## CsRb2Au3Br6 (C2/m)
DFT-r2SCAN results
me*: 0.62 m0

## LiYS2 (P-3m1)
sX-LDA results
calculated min. direct gap: 2.978 eV
direction-averaged hole mass mh (harmonic mean): 0.514 m0

## Ga5As4Sb (Cm)
GFN1-xTB (tight binding) results
lowest optical phonon frequency at Γ (imaginary shown as negative): 36.34 cm^-1

## PtPdGeSi (Pmn2_1), on the lattice of PtNiGeSi
DFT-HSE06 results
DOS within ~0.2 eV of EF: 0.201 states/eV per atom

## Sn2GeSe3 (P3m1), +1.6% biaxial strain in the (11-20) plane, other dimensions held
MACE-MPA-0 (machine-learned potential) results
lowest optical phonon frequency at Γ (imaginary shown as negative): 31.64 cm^-1

## MgCd3S4 (P3m1), +3% uniaxial strain along [0001], other dimensions held
DFT-r2SCAN results
avg. NN distance rNN: 2.535 Å
smallest first-neighbour distance of magnesium: 2.492 Å
maximum first-shell bond length around magnesium: 2.506 Å

## CsMg4Bi3 (P4/mmm)
DFT-r2SCAN results
enthalpy of formation: -0.50 eV/atom

## La2CdPbO4Br2 (Amm2)
SG4 results
me*: 0.94 m0

## InGaSe3 (P2_1/m)
HISS results
calculated bandgap: 1.46 eV

## AlIn2GaO6 (P-6m2)
DFT-PBEsol results
single-crystal elastic constant C33: 297.5 GPa
single-crystal elastic constant C44: 102.0 GPa
ν (Hill average): 0.310
aggregate compressional wave velocity VP: 6.957 km/s
isotropic aggregate VS: 3.647 km/s
elastic Debye temperature θD: 542.3 K

## Zn2SnO4 (zinc orthostannate) (Imma)
r2SCAN+D3(BJ) results
atomic volume: 11.5 Å³/atom

## TaNb5 (C2/m)
WC results
DOS within ~0.2 eV of EF: 1.473 states/eV per atom